Computed values

[PBEsol] Pr-Pt-In compound Pr2Pt2In, thin film exposing the (100) face, approximately 8 Å thick, with La on the outermost Pr sites: mean distance to the nearest neighbour = 2.868 Å, height between the outermost atoms = 6.457 Å, distance from a replaced site to the nearest atom of the rest of the film = 2.923 Å
[r²SCAN] Heusler InNi2Mg (110), 6.5 Å thick film: mean distance to the nearest neighbour = 2.565 Å, distance between the film's outermost nuclei = 4.625 Å, shortest distance between two atoms = 2.449 Å
[r²SCAN] titanium zinc nitride Ti3ZnN (P6_3/mmc, hexagonal), (10-10) surface, 4.9 Å thick film: mean distance to the nearest neighbour = 2.182 Å, distance between the film's outermost nuclei = 3.249 Å, shortest distance between two atoms = 2.031 Å
[r²SCAN] potassium platinum antimonide K2PtSb2 (Cmcm, orthorhombic), (100) surface, 13.8 Å thick film: mean distance to the nearest neighbour = 2.951 Å, distance between the film's outermost nuclei = 13.02 Å, shortest distance between two atoms = 2.644 Å
[r²SCAN] Zn2Hg3Se2Te3 (010) (Cm, monoclinic), 4.3 Å thick film: mean distance to the nearest neighbour = 2.524 Å, distance between the film's outermost nuclei = 3.038 Å, shortest distance between two atoms = 2.367 Å
[PBEsol] Sc-Hf-Cu compound Sc3HfCu2 (P4mm, tetragonal), (110) surface, 6.7 Å thick film: mean distance to the nearest neighbour = 2.678 Å, distance between the film's outermost nuclei = 4.514 Å, shortest distance between two atoms = 2.626 Å
[PBEsol] potassium lithium tin telluride K2Li2SnTe4, thin film exposing the (110) face, around 9 Å in thickness, indices relative to the ordered structure's axes, outermost Te exchanged for Se: mean distance to the nearest neighbour = 2.819 Å, height between the outermost atoms = 7.239 Å, distance from a replaced site to the nearest atom of the rest of the film = 2.515 Å
[r²SCAN] Zr3NiCu2Al3 (P-62m), (10-10) surface, 16.9 Å film: mean distance to the nearest neighbour = 2.537 Å, distance between the film's outermost nuclei = 15.51 Å, shortest distance between two atoms = 2.466 Å
[r²SCAN] Sr2Sb2Te (I4/mmm), (101) surface, 8.3 Å film: mean distance to the nearest neighbour = 3.127 Å, distance between the film's outermost nuclei = 6.721 Å, shortest distance between two atoms = 2.938 Å
[HSE06] sodium strontium arsenide NaSrAs (F-43m, cubic), (110) surface, 15.1 Å thick film: mean distance to the nearest neighbour = 3.059 Å, distance between the film's outermost nuclei = 12.64 Å, shortest distance between two atoms = 3.021 Å
[HSE06] Ga3PAs2 (010) (Cc, monoclinic), 5.9 Å thick film: mean distance to the nearest neighbour = 2.379 Å, distance between the film's outermost nuclei = 4.486 Å, shortest distance between two atoms = 2.330 Å
[PBEsol] Au-Ag compound AuAg4, thin film exposing the (001) face, thickness ≈ 10 Å, indexed as {100} in the underlying cubic cell, Pd substituted for the outermost Ag: mean distance to the nearest neighbour = 2.787 Å, height between the outermost atoms = 7.892 Å, distance from a replaced site to the nearest atom of the rest of the film = 2.770 Å